Simulation summary

At the RPBE on rescaled r2SCAN geometries level, a free-standing 0.69 nm thick (110) film of AlPt in P2<sub>1</sub>3, cubic (12 atomic layers, both faces Al-terminated and cut 0.65 Å above the next Al/Pt layer, 300 K, current along [1-10]) (remark: not checked against measurements) shows a conductance per unit width in the ballistic limit of 5.17 G₀/nm, a conductance per unit cross-section in the ballistic limit of 0.573 ×10¹⁵ S/m², a (G<sub>bal</sub>/A)/(G<sub>bal</sub>/A)_bulk of 2.54 and a relative conductivity σ/σ<sub>bulk</sub> (constant-τ approximation, same τ for both) of 1.84.
At the PBEsol on rescaled r2SCAN geometries level, a free-standing 0.54 nm thick (010) film of TiSi in Pnma (3 atomic layers, 300 K, current along [100]) (remark: not checked against measurements) shows a conductance per unit width in the ballistic limit of 1.55 G₀/nm, a conductance per unit cross-section in the ballistic limit of 0.222 ×10¹⁵ S/m², a (G<sub>bal</sub>/A)/(G<sub>bal</sub>/A)_bulk of 0.875 and a relative conductivity σ/σ<sub>bulk</sub> (constant-τ approximation, same τ for both) of 0.573.
According to r2SCAN on rescaled PBEsol geometries, a free-standing 1.11 nm thick (110) film of Pt (platinum) in Fm-3m, cubic (8 atomic layers, 300 K, current along [001]) (remark: not checked against measurements) has a conductance per unit width in the ballistic limit of 22.3 G₀/nm, a conductance per unit cross-section in the ballistic limit of 1.55 ×10¹⁵ S/m², a (G<sub>bal</sub>/A)/(G<sub>bal</sub>/A)_bulk of 0.750 and a relative conductivity σ/σ<sub>bulk</sub> (constant-τ approximation, same τ for both) of 0.551.
According to RPBE on rescaled r2SCAN geometries, a free-standing 0.21 nm thick (111) film of Cu (copper) in Fm-3m, cubic (1 atomic layer, 300 K, current along [10-1]) (remark: not checked against measurements) has a Sharvin conductance per width G<sub>Sh</sub>/W at a Fermi-level offset of -0.2 eV of 3.38 G₀/nm, a Sharvin conductance per width G<sub>Sh</sub>/W at a Fermi-level offset of -0.1 eV of 3.43 G₀/nm, a Sharvin conductance per width G<sub>Sh</sub>/W at a Fermi-level offset of +0.1 eV of 3.51 G₀/nm and a Sharvin conductance per width G<sub>Sh</sub>/W at a Fermi-level offset of +0.2 eV of 3.54 G₀/nm.